Computed values

We ran CCSD(T)//ωB97X-D3(BJ) on the gas-phase dissociative ionization e⁻ + AlH(OSiMe3) → AlH⁺ + OSiMe3 + 2 e⁻ (remark: not checked against measurements) and found that its thermochemical threshold energy at 0 K is 12.62 eV.

When the gas-phase dissociative ionization e⁻ + MoMeF2 → MoMeF + F⁺ + 2 e⁻ is calculated with PBE0-D3(BJ)//ωB97X-D3(BJ) (remark: not checked against measurements), the thermochemical threshold energy at 0 K is 22.75 eV.